When Ti substituting for vanadium (Ti_V) (8-fold site) in V₅BGe₃ [P6₃/mcm] (on 1 of 20 sublattice sites) is calculated with r²SCAN, the substitution energy is -0.38 eV.